DFT results

[scalar-relativistic r2SCAN] isolated neutral La–Pb atom pair, for the lowest-energy unrestricted determinant found: difference between the numbers of majority- and minority-spin electrons at 1.1 Å = 1, difference between the numbers of majority- and minority-spin electrons at 1.2 Å = 1, difference between the numbers of majority- and minority-spin electrons at 1.3 Å = 1, difference between the numbers of majority- and minority-spin electrons at 1.4 Å = 1, difference between the numbers of majority- and minority-spin electrons at 1.5 Å = 1, difference between the numbers of majority- and minority-spin electrons at 1.6 Å = 1
[scalar-relativistic r2SCAN] an isolated pair of neutral Hf and Tl atoms, lowest electronic state found, spin-unrestricted: difference between the numbers of majority- and minority-spin electrons at 1 Å = 3, difference between the numbers of majority- and minority-spin electrons at 1.1 Å = 5, difference between the numbers of majority- and minority-spin electrons at 1.2 Å = 5, difference between the numbers of majority- and minority-spin electrons at 1.3 Å = 5, difference between the numbers of majority- and minority-spin electrons at 1.4 Å = 5, difference between the numbers of majority- and minority-spin electrons at 1.5 Å = 5
[scalar-relativistic r2SCAN] an isolated pair of neutral Re and Os atoms, lowest electronic state found, spin-unrestricted: difference between the numbers of majority- and minority-spin electrons at 1.6 Å = 3, difference between the numbers of majority- and minority-spin electrons at 1.8 Å = 3, difference between the numbers of majority- and minority-spin electrons at 2 Å = 3